Simulation summary

Formula, Symmetry, System, Method, Result
ZrTiPd2, -, "(110) film, about 13 Å thick (on the ordered crystal's own axes), with Zn for the outermost Pd", vdW-DF-cx, magnetization M 0.17 μB/atom
monoclinic SnGeO3, P2_1/c, -, rVV10, E_form -1.57 eV/atom